At the r2SCAN level, the neutral Vac_Cd defect in CdGeP2 chalcopyrite (cadmium-rich environment) shows a defect formation energy of 2.78 eV.
At the r2SCAN level, orthorhombic ZnCa2Si3(001) surface [Fmmm] (outermost layer half a layer of Ca, subsurface ZnSi) shows a WF of 3.01 eV.